Calculated properties

With DFT-PBE, we obtain for V2SiGe [#47] a density of 6.078 g/cm³, a mean distance to the nearest neighbour of 2.515 Å, a lattice constant a of 3.319 Å, a lattice constant b of 3.779 Å, a lattice constant c of 4.413 Å and a mean distance from the V site to its 12 nearest neighbours of 2.727 Å.
Calculations on wurtzite ZnSe [P63mc] (+2.4% biaxial strain in the (10-10) plane, other dimensions held) with PET-OMAD-S (machine-learned potential) yield a lowest optical phonon at the zone centre (negative if imaginary) of 55.41 cm⁻¹.